When the LaS/β-Ga$_2$O$_3$(100) metal-semiconductor junction is calculated with r2SCAN, the interfacial energy per unit area (γ$_{int}$) is -2.36 J/m^2.